Compound  Space group  System  Theory  Result
HfCo3B2  P6/mmm, No. 191  wavelength: 633, thickness: 10  DFT-PBEsol  yellowness b* 3; chroma C* 3; share of sunlight that a flat surface absorbs 37 %; transmittance of daylight through a film 10 nm thick 22 %; width of the hyperbolic range of photon energy 0.00 eV; contrast of the reflectance between polarisations at 633 nm 3 points
MgNi3Si7  R-3c, No. 167  wavelength: 350, thickness: 10  DFT-PBEsol  yellowness b* 1; chroma C* 1; share of sunlight that a flat surface absorbs 37 %; transmittance of daylight through a film 10 nm thick 12 %; width of the hyperbolic range of photon energy 0.00 eV; contrast of the reflectance between polarisations at 350 nm 2 points
MgCuIn  P63/mmc  wavelength: 250, thickness: 10  DFT-PBEsol  yellowness b* 1; chroma C* 1; share of sunlight that a flat surface absorbs 22 %; transmittance of daylight through a film 10 nm thick 14 %; width of the hyperbolic range of photon energy 0.00 eV; contrast of the reflectance between polarisations at 250 nm 2 points
InWO3  Pm-3m, No. 221  wavelength: 633, thickness: 10  DFT-PBEsol  yellowness b* 11; chroma C* 14; share of sunlight that a flat surface absorbs 54 %; transmittance of daylight through a film 10 nm thick 60 %; width of the hyperbolic range of photon energy 0.00 eV; contrast of the reflectance between polarisations at 633 nm 0 points
Y2MgPd2  P4/mbm, No. 127  wavelength: 633, thickness: 10  DFT-PBEsol  yellowness b* 3; chroma C* 4; share of sunlight that a flat surface absorbs 38 %; transmittance of daylight through a film 10 nm thick 34 %; width of the hyperbolic range of photon energy 0.00 eV; contrast of the reflectance between polarisations at 633 nm 10 points